The etch step (*Si)SiF3 + HCl(g) → *SiH + SiClF3(g) (HCl breaking the last Si-Si back bond; once the site has reacted with 2 HF) on Si(111) with one H on each top Si atom (1.15 nm² supercell) was studied in ωB97M-V//r2SCAN+rVV10 (remark: not checked against measurements), where its ΔE_ads before reaction (negative if bound) equals -0.20 eV and its reaction energy ΔE = E(separated products) − E(separated reactants), best site found equals -1.16 eV. Within r2SCAN+rVV10, the etch step (*O)2SiF2 + HF(g) → (*O)SiF3 + *OH (HF breaking the Si-O back bond; once the site has reacted with 1 HF) on amorphous SiO2 surface bearing 1.4 free OH groups per square nanometer (site: Si, initial bonds: F 1.58 Å, F 1.58 Å, O 1.59 Å, O 1.60 Å, bond broken: 1.60 Å, cell area: 1.45 nm²) (remark: not checked against measurements; one patch of a glass that a learned potential made; one site of one small amorphous model; the surface is metastable, as it has a lower form) is found to have a ΔE_ads prior to reaction (< 0 when bound) of -0.53 eV, an energy change on forming the product from the separated reactants of -0.42 eV and a net energy change from non-interacting reactants to product at the preferred site among those tested of -0.57 eV.